Computed values

At the PW91 level, the RhIrO4 (010) surface (space group Cmmm, No. 65) (12.9 Å film) shows a DOS near E_F (about ±0.2 eV) of 0.681 states/eV per atom.
According to PBEsol, the (001) surface of rock-salt NbC (space group Fm-3m) (13.4 Å film) has a DOS near E_F (about ±0.2 eV) of 0.343 states/eV per atom.
According to PBEsol, the WNbO4 (010) surface (space group Cmmm, No. 65) (7.0 Å film) has a DOS near E_F (about ±0.2 eV) of 0.459 states/eV per atom.
At the PBE level, the (001) surface of CdIn2 (space group C2/m) (15.2 Å film) (remark: doubtful) shows a DOS near E_F (about ±0.2 eV) of 0.386 states/eV per atom.
According to LDA, the (11-20) surface of AgCuAl3 (space group P3m1) (6.3 Å film) has a DOS near E_F (about ±0.2 eV) of 0.277 states/eV per atom.
According to PW91, the InBi (100) surface (space group P4/nmm, No. 129) (7.4 Å film) (remark: doubtful) has a DOS near E_F (about ±0.2 eV) of 0.595 states/eV per atom.
At the PBEsol level, the TaV (100) surface (space group Cmmm, No. 65) (4.8 Å film) shows a DOS near E_F (about ±0.2 eV) of 0.977 states/eV per atom.
At the AM05 level, Cr2CO (space group P-6m2, No. 187) (remark: doubtful) shows a DOS near E_F (about ±0.2 eV) of 0.778 states/eV per atom and an average electron speed at the Fermi level of 3.510 10⁵ m/s.